{"formula": "yttrium gallium nitride YGa3N4", "sg": "Pm, no. 6", "xc": "GFN1-xTB (tight binding)", "remark": "doubtful: it relaxed to a cell whose proportions differ from the given one's by over 8%", "volume [Å3/atom]": 12.1}
{"formula": "AlInNSb", "sg": "Pmm2, no. 25", "xc": "PBEsol", "density of states within about 0.2 eV of the Fermi energy [states/eV per atom]": 0.306}